DFT results

Hg2 O4 W1 [C2/c]
functional: r²SCAN+rVV10
average distance from the W site to its 4 nearest neighbors: 1.845 Å